| crystal | system | functional | remark | H binding energy relative to interstitial H 4.7 Å into a-InGaZnO4, positive if bound, E_F at the VBM of a-InGaZnO4 [eV] | E_b (positive if bound) vs. interstitial H 4.7 Å into amorphous InGaZnO4, E_F at mid-gap of amorphous InGaZnO4 [eV] | H dissociation energy to interstitial H 4.7 Å into a-InGaZnO4, E_F at the CBM of a-InGaZnO4 [eV] |
|---|---|---|---|---|---|---|
| Sn_Ga-H complex near the a-Al2O3/a-InGaZnO4 interface | 0.6 Å into the amorphous InGaZnO4 from interface 1 | HSE06 | one site in one model; includes a wider rearrangement of the stack; not checked against measurements | -0.22 | -0.22 | -0.22 |